DFT results

## ScHf2N3 in No. 164, vanadium on the Hf site, substitution level 1/8
HSE06 results
average DOS within approximately ±0.4 eV of the Fermi level: 0.193 states/eV per atom
spin polarisation in the vicinity of the Fermi level: -2.14 %
total spin magnetic moment of the cell: 2.457 μ_B
largest atomic spin magnetic moment: 2.126 μ_B

## perovskite LaNiO3 in No. 167, (11-20) slab, 10.8 Å thick film
HSE06 results
work function: 5.88 eV

## La2Ir2O7 in Fd-3m, F substituting for O (next to 4 La), 1 in 28
HSE06 results
average DOS within approximately ±0.4 eV of the Fermi level: 0.273 states/eV per atom

## Hf2Sn3S10 in No. 164, neutral point defect V_{S} (site 4 of 5), supercell size: 45 atoms, reference: pure elements
HSE06+D3(BJ) results
remark: doubtful: it includes the strain energy of another functional's geometry
formation enthalpy: 2.07 eV

## In3S4 in No. 227, point defect Ni_{In} (4-fold site), 16.7% Ni substitution
PBEsol+DMFT results
largest local d moment surviving at long times in the paramagnet: 0.912 μ_B
max. instantaneous d moment: 1.056 μ_B

## Al3Pt2 in No. 164
HSE12 results
mean atomic volume: 15.9 Å³/atom

## Co2AlSi2 in No. 164, point defect Zn_{Co}, substitution level 1/12
MS-B86bl results
remark: doubtful: it includes the strain energy of another functional's geometry
energy of substitution: 2.00 eV

## Ti4BiN2S in No. 187, (11-20) slab, 6.4 Å thick film
r²SCAN results
mean nearest-neighbor separation: 2.185 Å
separation of the film's two opposite outermost atomic planes: 5.909 Å
shortest interatomic distance d_min: 1.969 Å